Simulation summary

Within DFT-r2SCAN, WRh3 [P63/mmc] is found to have a density of states at the Fermi energy of 0.77 per eV per atom.
Within DFT-r2SCAN, Zn3Ga2Al2 [P-1] is found to have a density of states at the Fermi energy of 0.32 per eV per atom.
Within DFT-r2SCAN, Hf5Ru6Ga [Immm] is found to have a density of states at the Fermi energy of 0.20 per eV per atom.
Within DFT-r2SCAN, YHfRh [C2/m] is found to have a density of states at the Fermi energy of 0.62 per eV per atom.